Computed values

compound  symmetry  system  functional  remark  result
amorphous gallium zinc oxide with an atomic Ga:Zn ratio of 1:2  -  Ga atom (bonded to 4 O; 3.76 Å from the defect) at an O vacancy with one H 2.6 Å away (charge -1; as H on metal; the missing O was bonded to 4 Zn; the metals nearest to the vacant site are Zn at 1.5 Å, Zn at 1.6 Å, Zn at 1.8 Å, Zn at 2.1 Å and Zn at 3.5 Å)  LAK on r²SCAN geometries  such values missed their lab check; a learned potential made the glass; metals trap two of the electrons, and in HSE06 such forms are almost never as stable as charge +1  ⁷¹Ga quadrupole coupling C_Q (eQV_zz/h) 19.1 MHz
Si(100)-(2×1):H (one H per dimer atom)  -  reaction Si-H* + SiH3(NMe2) → Si-SiH3* + HNMe2 (ligand exchange on a hydrogen-ended surface), 1.18 nm² cell  r²SCAN+rVV10  so low a frequency is only rough  transition-state ν_imag (lower bound) 64 cm^-1
zinc-blende gallium arsenide  No. 216  S_As center, in its lowest form at each charge  hybrid DFT (HSE06)  -  triply degenerate eigenvalue of the elastic dipole tensor (q = +1, E_F = E_v, > 0 for dilatation of the crystal) -0.9 eV
Ru  P63/mmc  ordered alloy with Pb on 1 of 16 Ru sites, neutral Ru15Pb cell of symmetry P-6m2, in tension along [0001], other stresses relaxed  DFT (PBEsol)  -  σ_true at 1% tensile strain 4.59 GPa; σ_true at 2.5% tensile strain 10.9 GPa; σ_true at 5% tensile strain 20.1 GPa; σ_true at 7.5% tensile strain 27.0 GPa; σ_true at 10% tensile strain 30.8 GPa; σ_true at 12.5% tensile strain 31.4 GPa
alpha-quartz silica  -  N_O-F_i associate, net spin 1 μB at charge -1 and 0 μB at charge -2  DFT (r2SCAN)  it has rearranged away from the named sites; the pair isn't bound at some charges; one vibration describes it poorly; such barriers missed their lab check, and real ones can be far lower  classical electron capture barrier at charge -1 from the configuration coordinate diagram 0.04 eV; Marcus barrier height for electron trapping at the defect with charge -1 0.06 eV
amorphous gallium zinc oxide (5:1 Ga:Zn) with one O replaced by Cl  -  at an O site originally bonded to Ga at 1.87 Å, Ga at 1.93 Å, Ga at 1.95 Å  DD-PBE0  a learned potential made the glass; not checked against measurements; one site in one model; includes a lasting rearrangement of the glass  Fermi level, counted upwards from the conduction band minimum, at which the ion takes two electrons and parts into a neutral O vacancy and a distant ion (charge +1) -0.94 eV
β-silicon nitride  -  Re_Si center, charge +2, spin 1/2, about Cs symmetry, nucleus: Si with 4 N at 1.71 to 1.79 Å, 3.17 Å from the atom with the most spin  DD-PBE0 on HSE06 geometries  -  ∫(ρ↑ − ρ↓) dV over the atom's Voronoi cell 0.007 electrons
isolated Co adatom on Ta(110) with 25% Cr in the top layer  -  -  DFT (PBEsol)  not checked against measurements; functionals disagree on its spin; the added element's arrangement is assumed  adatom migration barrier for hopping in the most favorable direction 0.990 eV; adatom–surface atom exchange barrier, E_ex 0.323 eV
gaseous GeH2(NMe2)2  -  name: bis(dimethylamino)germane  binary-encounter-Bethe (BEB) theory on G0W0 levels//ωB97X-D3(BJ)  this method missed its lab check  maximum total electron-impact ionization cross section 21.6 Å²
TiN/o-ZrO2/TiN stack in short circuit ((001)-oriented Pca2_1 film, Ti-terminated (111) electrodes)  -  8 cation planes thick, rock-salt TiN strained to fit the film, abrupt single-domain model, polarization counted from cubic fluorite, with 1/2 H added for each outermost cation at its top interface  RPBE on r²SCAN+rVV10 geometries  not checked against measurements; a band edge is near the Fermi level in r2SCAN+rVV10, so carriers may spill into the film; electrons in the film probably pin an interface's barrier  polarisation-induced change in mean electron barrier Δφ_n (both interfaces, up state minus down state) 0.25 eV
abstraction reaction O + Rh(Me-amd)(CO)2 → OH + Rh(CH3NC(CH2)NCH3)(CO)2 (gas phase)  -  Me-amd: N,N'-dimethylacetamidinate  ωB97M-V//ωB97X-D3(BJ)  -  quantum tunnelling correction factor at 100 °C from the Eckart model for the highest transition state 1; quantum tunnelling correction factor at 200 °C from the Eckart model for the highest transition state 1; quantum tunnelling correction factor at 300 °C from the Eckart model for the highest transition state 1; quantum tunnelling correction factor at 400 °C from the Eckart model for the highest transition state 1
amorphous gallium zinc oxide with an atomic Ga:Zn ratio of 1:5  -  O atom (neighbours Zn at 1.96 Å (which has 4 O), Zn at 1.97 Å (3 O), Zn at 2.05 Å (4 O), Zn at 2.09 Å (4 O); 2.95 Å from the defect) at an O vacancy (charge 0; the missing O was bonded to 2 Ga and 1 Zn; nearest metals Ga at 1.6 Å, Ga at 1.8 Å, Zn at 2.5 Å, Zn at 3.0 Å and Zn at 3.4 Å)  HSE06 on r²SCAN geometries  such values missed their lab check; a learned potential made the glass; the sign means little, as η is near 1  ¹⁷O quadrupolar coupling constant C_Q -2.64 MHz; EFG tensor asymmetry 0.91